Compound; Space group; System; Method; Remark; Result
Ta₂ReS₄Se₂; P3m1, no. 156; -; PBEsol; doubtful: it includes the strain energy of another functional's geometry; formation energy -0.79 eV/atom
TaOsAgO₆; P312, no. 149; +1% (0001) biaxial strain; OFR2; -; net magnetic moment 0.22 μB/atom
Ir₂SbAsS₂; P2₁, no. 4; -; DSH; -; theoretical band gap 1.98 eV
C28H26N4S4; P-1; at 4.5 GPa; r2SCAN+D3(BJ); -; "longest distance from S to its first shell of neighbours 1.745 Å; change in volume -18.16 %"